Calculated properties

compound & system & theory & remark & result \\
\hline
amorphous InGaZnO4 & O atom (bonded to 1 In and 2 Ga; 2.82 Å from the defect) at an O vacancy holding one H (charge -1; as H on metal; the missing O was bonded to 3 In and 1 Zn; nearest metals In at 2.1 Å, Zn at 2.3 Å, In at 2.5 Å, In at 2.8 Å and Ga at 3.0 Å) & DFT-r2SCAN & such values missed their lab check; a learned potential made the glass; it may ionize in a larger cell; metals trap two of the electrons, and in HSE06 such forms are almost never as stable as charge +1; includes a lasting rearrangement of the glass & nuclear quadrupole coupling constant C_Q of ¹⁷O 4.55 MHz; asymmetry parameter of the nuclear quadrupole interaction 0.15 \\
SiO$_2$ (amorphous, 4.1 surface OH per nm²) & C atom (in C12H14Hf; bonded to H, 2 C and Hf; one of 8 alike) of the adsorbed product of the step O-H* + O-Hf(MeCp)2(OMe)* → (O)2Hf(MeCp)2* + MeOH (earlier: Hf(MeCp)2Me(OMe) binds at O-H and loses Me as CH4), coverage 0.69 per nm² & r2SCAN ΔSCF on r2SCAN+rVV10 geometries & not checked against measurements; one small patch, and a learned potential made the glass; the surface is metastable, as it has a lower form; the product may have lower forms & core-level C 1s binding-energy shift (relative to C bonded to H, 2 C and Hf in gaseous Hf(MeCp)2Me(OMe), 1.42, 1.42 and 2.50 Å from its heavy neighbours) 0.41 eV; initial-state part of the C 1s shift (relative to C bonded to H, 2 C and Hf in gaseous Hf(MeCp)2Me(OMe), 1.42, 1.42 and 2.50 Å from its heavy neighbours) 0.94 eV; final-state (screening) part of the C 1s shift (relative to C bonded to H, 2 C and Hf in gaseous Hf(MeCp)2Me(OMe), 1.42, 1.42 and 2.50 Å from its heavy neighbours) -0.53 eV \\